r²SCAN predicts that La-Nb co-doped m-HfO<sub>2</sub> (P21/c), 6.25 cat% La and 6.25 cat% Nb (ε<sub>xx</sub> = ε<sub>yy</sub> = 0% referred to the polar phase's (001) plane, this phase's own lowest-energy orientation, one SQS realization, Hf<sub>28</sub>La<sub>2</sub>Nb<sub>2</sub>O<sub>64</sub>) (remark: not checked against measurements) has a film energy relative to the polar orthorhombic phase (Pca2_1) film of -31.5 meV per formula unit.

GGA-PBEsol gives monoclinic P21/c HfO<sub>2</sub> with 6.25% cation-site Sc doping and 1.56% of O sites vacant for charge compensation (ε<sub>xx</sub> = ε<sub>yy</sub> = -3% referred to the polar phase's (111) plane, this phase's own lowest-energy orientation, one SQS realization, Hf<sub>30</sub>Sc<sub>2</sub>O<sub>63</sub>) (remark: not checked against measurements; the monoclinic phase is strongly distorted) a film energy relative to the polar orthorhombic phase (Pca2_1) film of -22.3 meV per formula unit.

r2SCAN+rVV10 gives ZrO<sub>2</sub>, tetragonal, S.G. P42/nmc, cation sites 6.25% La and 6.25% Ta (ε<sub>xx</sub> = ε<sub>yy</sub> = 0% referred to the polar phase's (001) plane, this phase's own lowest-energy orientation, one SQS realization, Zr<sub>28</sub>La<sub>2</sub>Ta<sub>2</sub>O<sub>64</sub>) (remark: this method missed its lab check) a film energy relative to the polar orthorhombic phase (Pca2_1) film of 11.4 meV per formula unit.

r²SCAN predicts that monoclinic (P21/c) ZrO2 with Ga on 6.25% of the cation sites and compensating vacancies on 1.56% of the O sites (clamped to the polar phase's (001) plane at -1% biaxial strain, in its own lowest orientation, one quasi-random Zr30Ga2O63 cell) (remark: not checked against measurements) has a film energy relative to the polar orthorhombic phase (Pca2_1) film of -33.5 meV per formula unit.

HSE06 on r2SCAN+rVV10 geometries gives Ba-doped polar orthorhombic HfO<sub>2</sub> (Pca2₁) with Ba on 6.25% of cation sites and charge-compensating vacancies on 3.12% of O sites (ε<sub>xx</sub> = ε<sub>yy</sub> = 0% referred to the polar phase's (111) plane, this phase's own lowest-energy orientation, one SQS realization, Hf<sub>30</sub>Ba<sub>2</sub>O<sub>62</sub>) (remark: not checked against measurements) a film energy relative to the polar orthorhombic phase (Pca2_1) film of 0.0 meV per formula unit.

r2SCAN+rVV10 gives Gd-substituted Pbca HfO<sub>2</sub> (antipolar orthorhombic), Gd/(all cations) = 6.25%, compensating O vacancy site fraction = 1.56% (ε<sub>xx</sub> = ε<sub>yy</sub> = -2% referred to the polar phase's (111) plane, this phase's own lowest-energy orientation, one SQS realization, Hf<sub>30</sub>Gd<sub>2</sub>O<sub>63</sub>) (remark: not checked against measurements) a film energy relative to the polar orthorhombic phase (Pca2_1) film of -16.7 meV per formula unit.

GGA-PBEsol gives antipolar orthorhombic (Pbca) HfO<sub>2</sub> co-doped with 6.25 cat.% Al and 6.25 cat.% Ta (ε<sub>xx</sub> = ε<sub>yy</sub> = -2% referred to the polar phase's (001) plane, this phase's own lowest-energy orientation, one SQS realization, Hf<sub>28</sub>Al<sub>2</sub>Ta<sub>2</sub>O<sub>64</sub>) (remark: not checked against measurements) a film energy relative to the polar orthorhombic phase (Pca2_1) film of -17.3 meV per formula unit.

r2SCAN+rVV10 predicts that P21/c Hf<sub>0.5</sub>Zr<sub>0.5</sub>O<sub>2</sub> with 12.5% of the cations replaced by Ti (ε<sub>xx</sub> = ε<sub>yy</sub> = 0% referred to the polar phase's (111) plane, this phase's own lowest-energy orientation, one SQS realization, Hf<sub>14</sub>Zr<sub>14</sub>Ti<sub>4</sub>O<sub>64</sub>) (remark: not checked against measurements; the monoclinic phase is strongly distorted) has a film energy relative to the polar orthorhombic phase (Pca2_1) film of 23.0 meV per formula unit.

LDA gives polar orthorhombic Hf<sub>0.5</sub>Zr<sub>0.5</sub>O<sub>2</sub> (Pca2₁) with N on 3.12% of anion sites, charge-compensated by vacancies on 1.56% of O sites (ε<sub>xx</sub> = ε<sub>yy</sub> = -2% referred to the polar phase's (111) plane, this phase's own lowest-energy orientation, one SQS realization, Hf<sub>16</sub>Zr<sub>16</sub>O<sub>61</sub>N<sub>2</sub>) (remark: not checked against measurements) a film energy relative to the polar orthorhombic phase (Pca2_1) film of -0.2 meV per formula unit.

HSE06 on r2SCAN+rVV10 geometries predicts that antipolar orthorhombic (Pbca) Hf0.5Zr0.5O2 with Ce on 12.5% of the cation sites (clamped to the polar phase's (001) plane at -2% biaxial strain, in its own lowest orientation, one quasi-random Hf14Zr14Ce4O64 cell) (remark: not checked against measurements) has a film energy relative to the polar orthorhombic phase (Pca2_1) film of -31.6 meV per formula unit.

r²SCAN gives La-doped polar orthorhombic ZrO<sub>2</sub> (Pca2₁) with La on 12.5% of cation sites and charge-compensating vacancies on 3.12% of O sites (ε<sub>xx</sub> = ε<sub>yy</sub> = 0% referred to the polar phase's (001) plane, this phase's own lowest-energy orientation, one SQS realization, Zr<sub>28</sub>La<sub>4</sub>O<sub>62</sub>) (remark: not checked against measurements; the polar phase is strongly distorted; the best-oriented polar phase is strongly distorted) a film energy relative to the polar orthorhombic phase (Pca2_1) film of 0.0 meV per formula unit.

HSE06 on r2SCAN+rVV10 geometries gives monoclinic P21/c ZrO<sub>2</sub> with 6.25% cation-site Nd doping and 1.56% of O sites vacant for charge compensation (ε<sub>xx</sub> = ε<sub>yy</sub> = -2% referred to the polar phase's (001) plane, this phase's own lowest-energy orientation, one SQS realization, Zr<sub>30</sub>Nd<sub>2</sub>O<sub>63</sub>) (remark: not checked against measurements) a film energy relative to the polar orthorhombic phase (Pca2_1) film of -24.8 meV per formula unit.